According to DFT-r2SCAN, LaNiTeO6 (C2) has a shear modulus μ of 56 GPa and a Young's modulus of 148 GPa.
At the r2SCAN+U level, CrGeO5Y (Pbam, No. 55) (remark: without LO-TO splitting) shows an ω_max(Γ) of 867 cm-1.
At the DFT-r2SCAN level, BaHg (Pm-3m) shows a K0 of 27 GPa.
At the revTPSS level, Nb2Co21B6 (Fm-3m) shows a mass density of 8.86 g/cc and a density of states at the Fermi energy of 0.80 per eV per atom.